DFT results

Q: What does PBEsol give for RbPdO$_{6}$Br (space group P312)?
A: The electron band mass is 1.91 m_e.

Q: What does HSE06 give for MgWPd$_{6}$ (space group P4/mmm)?
A: The heat of formation is -0.40 eV/atom.

Task: estimate the r2SCAN result for CdSnPAs (space group I2$_{1}$2$_{1}$2$_{1}$) (remark: without LO-TO splitting).
Answer: top zone-centre optical mode 324 cm^-1

Task: estimate the r2SCAN result for Rb$_{2}$Ba$_{2}$BiSb (space group P-4m2) (in the K$_{2}$Ba$_{2}$BiSb lattice).
Answer: theoretical E$_{g}$^dir 1.241 eV

Task: estimate the r2SCAN result for ordered Na$_{0.5}$Li$_{0.5}$BeBi (space group P-3m1).
Answer: heat of formation -0.09 eV/atom

Q: What does PET-OMAD-S (machine-learned potential) give for WNbGeSi$_{3}$ (space group Cm) (remark: without LO-TO splitting)?
A: The top zone-centre optical mode is 368 cm^-1.

Task: estimate the r2SCAN result for ordered Mg$_{0.5}$Zn$_{0.5}$O (space group P4/nmm) (pressure: 2 GPa).
Answer: a 2.988 Å, c 8.446 Å, mass density 5.360 g/cm^3, mean nearest-neighbour (NN) spacing 2.093 Å, minimum first-shell coordination distance d$_{min}$ of O 2.086 Å and longest O–X distance (X = first-shell neighbor) 2.138 Å

Task: estimate the PBEsol result for Rb$_{2}$Ag$_{2}$ThO$_{4}$ (space group C2/m) (in the Rb$_{2}$Na$_{2}$ThO$_{4}$ lattice).
Answer: low-frequency dielectric constant 12.9

Q: What does r2SCAN give for K$_{2}$CdThTe$_{2}$S$_{2}$ (space group P2/m)?
A: The electron band mass is 0.58 m_e.

Q: What does r2SCAN give for CaScAg$_{2}$Pb$_{2}$ (space group P-3m1)?
A: The atomic volume is 24.5 Å3/atom.

Task: estimate the PBEsol result for Al$_{3}$PAsSb (space group C222$_{1}$) (pressure: 4.5 GPa).
Answer: lowest optical phonon frequency at Γ (imaginary shown as negative) 62.13 cm^-1, mean κ$_{lat}$ (T = 300 K) 21.49 W m⁻¹ K⁻¹ and isotopically pure lattice thermal conductivity κ$_{pure}$ at 300 K, averaged over x, y and z 21.69 W m⁻¹ K⁻¹

Q: What does evGW0+BSE give for InNbO$_{3}$ (space group P4mm)?
A: The refractive index n at 589 nm with electron-hole interaction is 2.395.